Calculated properties

formula; space group; system; functional; remark; substitution energy E_sub [eV]
AlBaSiH; P3m1; substitutional Ti impurity at the Al site (TiAl), +0.5% biaxial strain in the (0001) plane (indexed on the ordered cell), 1 in 9; PBE+rVV10L; doubtful: it includes the strain energy of another functional's geometry; 1.1
SnSiC2; P3m1; Sb substituting for Sn (site 1 of 3), 1 in 9; SevenNet-l3i5 (machine-learned potential); -; 0.3
ordered Mg0.5Zn0.5O; P3m1; substitutional Al impurity at the Zn site (AlZn) (site 2 of 2), 1/8 substitution; PBEsol; -; -2.4
ordered IrIn1.25Ga0.75; P-43m; substitutional Ge impurity at the Ga site (GeGa), 1/6 substitution; r²SCAN; -; 0.3
hexagonal antiperovskite Ba3NaN; -; substitutional O impurity at the N site (ON), 1/6 substitution; r²SCAN; -; -3.4
TiHfSe2Te2; Pm; substitutional Sb impurity at the Te site (SbTe) (next to 1 Hf and 2 Ti), 1/8 substitution; r²SCAN; doubtful: it includes the strain energy of another functional's geometry; 1.3
Ni2CoRuSi8; Cmmm; substitutional Cu impurity at the Ni site (CuNi), 1/4 substitution; PET-OMat-S (machine-learned potential); -; 1.3
Na6O2BrCl; Fm-3m; Se substituting for Br, 1 in 4; PBEsol; -; 2.2
Ge3Sb2Se6; Cm; Sn substituting for Sb (site 1 of 2), 1 in 6; LDA; doubtful: it includes the strain energy of another functional's geometry; -0.6
Ni2YSi2; I4/mmm; substitutional Ag impurity at the Ni site (AgNi), 1/10 substitution; MACE-MPA-0 (machine-learned potential); -; 1.4
SnPtMgLi; F-43m; substitutional Zn impurity at the Mg site (ZnMg), 1/8 substitution; SevenNet-l3i5 (machine-learned potential); -; 0.5
VCoSi; I-4m2; Nb substituting for V, under -1% of biaxial strain in the (001) plane (on the ordered crystal's own axes), 1 in 8; PBEsol; -; 0.0
AlGa3In2As6; P3m1; substitutional Ge impurity at the Al site (GeAl), 1/4 substitution; r²SCAN; -; 1.7
Al4YLa; F-43m; substitutional Zr impurity at the La site (ZrLa), 1/4 substitution; PBE; -; 0.1
NbTaTiC3; P3m1; substitutional Zr impurity at the Ti site (ZrTi), 1/4 substitution; PBE; -; 0.2
ordered Hf0.5Zr0.5O2; Pban; substitutional Ta impurity at the Zr site (TaZr), 1/4 substitution; MACE-MPA-0 (machine-learned potential); -; 1.6